{"compound": "nitrogen on oxygen's site with extra fluorine near the interface of amorphous SiO2 on amorphous InGaZnO4, model 2", "system": "z = 3.5 Å into amorphous InGaZnO4, with z = 0 at interface 1", "method": "r²SCAN", "remark": "one site in one model; the glass itself may hold the carrier; includes a wider rearrangement of the stack; an unsure charge correction; its depth differs with its charge; the same calculation in HSE06 missed its lab check", "transition level above valence band of amorphous InGaZnO4 (+4/-2) [eV]": 1.33}